Computed values

With rev-vdW-DF2, we obtain for CCHCHCHCH(C)O* → CCHCCHCH(C)O* + H* on Ru(10-15) (remark: this method missed its lab check) a forward activation barrier from the adsorbed reactant of 1.27 eV.
Calculations on hydrogen transfer from adsorbed SiH2F2 to the Si-terminated (10-11) surface of hexagonal MoSi2 to form adsorbed SiHF2 with rev-vdW-DF2 (remark: this method missed its lab check; the saddle is mainly another motion than the bond's breaking) yield a forward activation barrier from the adsorbed reactant of 0.31 eV and an apparent activation barrier, referenced to the gas-phase reactant of 0.06 eV.
With optB88-vdW//rev-vdW-DF2, we obtain for BBB* → B2* + B* on Rh(211) (remark: the same calculation in rev-vdW-DF2 missed its lab check; the surface itself rearranges; the saddle has no imaginary mode on a rigid slab) a forward activation barrier from the adsorbed reactant of 0.30 eV.
With r2SCAN+rVV10//rev-vdW-DF2, we obtain for cleavage of hydrogen from surface-bound CH3CH2CH2, with CH3CHCH2 and H both staying adsorbed, on tetragonal WSi2(112) terminated by silicon (remark: the same calculation in rev-vdW-DF2 missed its lab check; the barrier may be too low, as DFT didn't follow the whole path) a forward activation barrier from the adsorbed reactant of 1.85 eV.
Calculations on the reaction SiH4* → SiH3* + H* on Si-terminated C54-TiSi2(111) precovered with 17.6 Ti per nm² (1.36 nm² cell) with optB88-vdW//rev-vdW-DF2 (remark: the same calculation in rev-vdW-DF2 missed its lab check on clean surfaces' barriers; an adsorbed state may be short-lived; it may split as it lands; the program warned about an electronic state; the saddle is mainly another motion than the bond's breaking) yield a forward activation barrier from the adsorbed reactant of 0.02 eV.
With RPBE//rev-vdW-DF2, we obtain for the reaction AlH2Br* → AlH2* + Br* on Mo(110) (remark: only an estimate, as no saddle converged) a forward activation barrier from the adsorbed reactant of 0.49 eV and an apparent activation barrier, referenced to the gas-phase reactant of -2.10 eV.
Calculations on the reaction Hf(NH)I* → Hf(HI)N* on Hf/N-terminated HfN(100) with r2SCAN+rVV10//rev-vdW-DF2 (remark: the same calculation in rev-vdW-DF2 missed its lab check; the program warned about an electronic state) yield a forward activation barrier from the adsorbed reactant of 3.64 eV.
With optB88-vdW//rev-vdW-DF2, we obtain for the reaction CO2* → CO* + O* on Si-terminated NbSi2(10-12) (remark: the same calculation in rev-vdW-DF2 missed its lab check; the surface itself rearranges) a forward activation barrier from the adsorbed reactant of 0.20 eV.
With r2SCAN+rVV10//rev-vdW-DF2, we obtain for the elementary step *BH → *B + *H on Ir(111) (remark: the same calculation in rev-vdW-DF2 missed its lab check) a forward activation barrier from the adsorbed reactant of 0.27 eV.
With rev-vdW-DF2, we obtain for scission of chemisorbed SiCl2OH into adsorbed SiCl2 and adsorbed OH on CsCl-type RuSi(110) with Ru/Si termination (remark: this method missed its lab check) a forward activation barrier from the adsorbed reactant of 1.02 eV.
With rev-vdW-DF2, we obtain for the reaction Al(CH3)2Cl* → Al(CH3)Cl* + CH3* on Al-terminated RuAl(100) (remark: this method missed its lab check) a forward activation barrier from the adsorbed reactant of 0.88 eV and an apparent activation barrier, referenced to the gas-phase reactant of -0.90 eV.
Calculations on the reaction Cu(P(CH3)3)(Cp)* → Cu(cyclo[CCHCHCHCH])(P(CH3)3)* + H* on Al-terminated θ-CuAl2(001) with r2SCAN+rVV10//rev-vdW-DF2 (remark: the same calculation in rev-vdW-DF2 missed its lab check) yield a forward activation barrier from the adsorbed reactant of 0.99 eV and an apparent activation barrier, referenced to the gas-phase reactant of -0.79 eV.
Calculations on the dissociation of adsorbed SiHCl2 into adsorbed SiHCl and Cl on the Ni/Si-terminated NiSi(111) surface with RPBE//rev-vdW-DF2 yield a forward activation barrier from the adsorbed reactant of 0.44 eV.
Calculations on BH3* → BH2* + H* on W(110) with r2SCAN+rVV10//rev-vdW-DF2 (remark: the same calculation in rev-vdW-DF2 missed its lab check) yield a forward activation barrier from the adsorbed reactant of 0.34 eV and an apparent activation barrier, referenced to the gas-phase reactant of -3.12 eV.
Calculations on the reaction Al(CH3)3* → Al(CH3)2* + CH3* on Al/Ni-terminated NiAl(110) precovered with 2.4 acac per nm² (1.64 nm² cell, acac: acetylacetonate) with rev-vdW-DF2 (remark: this method missed its lab check on clean surfaces' barriers) yield a forward activation barrier from the adsorbed reactant of 0.23 eV and an apparent activation barrier, referenced to the gas-phase reactant of -0.33 eV.
With rev-vdW-DF2, we obtain for the reaction CH2NH* → CH2N* + H* on Al/Co-terminated CoAl(110) (remark: this method missed its lab check) a forward activation barrier from the adsorbed reactant of 0.63 eV and an apparent activation barrier, referenced to the gas-phase reactant of -1.38 eV.
With rev-vdW-DF2, we obtain for the reaction Si2* → 2 Si* on Si-terminated TaSi2(10-12) (remark: this method missed its lab check; the surface itself rearranges; the saddle has no imaginary mode on a rigid slab) a forward activation barrier from the adsorbed reactant of 0.72 eV.
Calculations on the reaction CH2* → CH* + H* on Ni-terminated δ-Ni2Si(100) (axes b < a < c) with optB88-vdW//rev-vdW-DF2 (remark: the same calculation in rev-vdW-DF2 missed its lab check) yield a forward activation barrier from the adsorbed reactant of 0.93 eV.
With r2SCAN+rVV10//rev-vdW-DF2, we obtain for SiF3CH3(a) → SiF2CH3(a) + F(a) on the Si-terminated (111) face of NiSi2 (remark: the same calculation in rev-vdW-DF2 missed its lab check) a forward activation barrier from the adsorbed reactant of 1.29 eV and an apparent activation barrier, referenced to the gas-phase reactant of 0.99 eV.
With optB88-vdW//rev-vdW-DF2, we obtain for the dissociation of Al(CH3CH(CH2)CH3)Br2* into Al(CH3CH(CH2)CH3)Br* and Br* on Al-terminated Al3Ti(110) (remark: the same calculation in rev-vdW-DF2 missed its lab check; the top lies below the separated reactants or products) a forward activation barrier from the adsorbed reactant of 0.10 eV and an apparent activation barrier, referenced to the gas-phase reactant of -1.93 eV.
With RPBE//rev-vdW-DF2, we obtain for the reaction CH3OH* → CH2OH* + H* on Ni(111) a forward activation barrier from the adsorbed reactant of 0.93 eV and an apparent activation barrier, referenced to the gas-phase reactant of 0.93 eV.